Calculated properties

an isolated pair of neutral Ti and Cs atoms, lowest electronic state found, spin-unrestricted by scalar-relativistic r2SCAN -> expectation value of S² (1.3 Å apart) 8.76, expectation value of S² (1.4 Å apart) 8.77, expectation value of S² (1.5 Å apart) 8.76, expectation value of S² (1.6 Å apart) 3.76, expectation value of S² (1.8 Å apart) 3.77, expectation value of S² (2 Å apart) 3.79